[DFT (r2SCAN)] ordered Cs₀.₅K₀.₅CdAs (P4mm): wavenumber of the lowest-lying optical phonon at the Brillouin zone centre (negative if imaginary) = 55.82 cm-1, κl,avg (300 K) = 1.519 W/mK, phonon thermal conductivity perpendicular to the c-axis at 300 K = 1.996 W/mK, c-axis lattice thermal conductivity at 300 K = 0.564 W/mK, κl,avg (300 K, no isotope scattering) = 1.522 W/mK
[DFT (r2SCAN)] omega-phase niobium metal, +1.5% uniaxial strain along [1-100]: wavenumber of the lowest-lying optical phonon at the Brillouin zone centre (negative if imaginary) = -161.5 cm-1
[hybrid DFT (HSE06)] delta-Pd2Al3 (P-3m1), -1% biaxial strain in the (11-20) plane: wavenumber of the lowest-lying optical phonon at the Brillouin zone centre (negative if imaginary) = 149.2 cm-1
[rVV10] GeBi₂Se₄ (R-3m), at 0.5 GPa: wavenumber of the lowest-lying optical phonon at the Brillouin zone centre (negative if imaginary) = 19.36 cm-1